First-principles data

## rhombohedral In5B3As5Sb3 in R3m
DFT-LDA results
remark: doubtful: it includes the strain energy of another functional's geometry
ΔHf: 0.34 eV/atom

## cubic IrIn4 in Im-3m
MS0 results
ΔHf: -0.04 eV/atom

## RuCu4Al5 in C2/m
MACE-MPA-0 (machine-learned potential) results
ΔHf: -0.29 eV/atom

## Ca2CdPBi in Cmc21
hybrid DFT (HSE06) results
ΔHf: -0.85 eV/atom

## trigonal Mo3IrPtAl3 in P3, P3 ordered phase, 58% dissimilar pairs
DFT (r2SCAN) results
ΔHf: -0.27 eV/atom

## monoclinic PtAgO2 in P2/m
SevenNet-0 (machine-learned potential) results
ΔHf: -0.35 eV/atom

## tetragonal Ti2ZrCo3 in P4/mmm
DFT (r2SCAN) results
ΔHf: -0.27 eV/atom

## Ti9Mn3CN2 in P-3m1
DFT (r2SCAN) results
ΔHf: -0.75 eV/atom

## tetragonal Ni5In2Pb in I4/mmm
AM05 results
remark: doubtful: it includes the strain energy of another functional's geometry
ΔHf: 0.13 eV/atom

## Nb3Si5C8 in P3m1
DFT (r2SCAN) results
ΔHf: -0.05 eV/atom

## tetragonal AgNi2VS4 in P-42m
hybrid DFT (HSE06) results
remark: doubtful: it includes the strain energy of another functional's geometry
ΔHf: -0.72 eV/atom

## orthorhombic Ba6Zn2HgIn3 in Immm
r2SCAN+SOC results
remark: doubtful: it includes the strain energy of another functional's geometry
ΔHf: -0.43 eV/atom

## monoclinic ordered Hf1.5Zr0.5C in Pm
DFT (PBEsol) results
ΔHf: -0.71 eV/atom

## MgSc2S4 in R-3m
r2SCAN+rVV10 results
ΔHf: -1.84 eV/atom

## AgAuIn4 in Ama2
hybrid DFT (HSE06) results
remark: doubtful: it includes the strain energy of another functional's geometry
ΔHf: -0.07 eV/atom

## FrKNaBi in P-3m1
DFT (r2SCAN) results
ΔHf: -0.50 eV/atom